* beta1-Cu3Al, single titanium impurity atom: r2SCAN Al-site substitutional solution enthalpy of Ti 0.25 eV, solution energy of Ti on the Al site at saturation 0.87 eV, volume change per Ti atom substituting for Al 2.5 Å³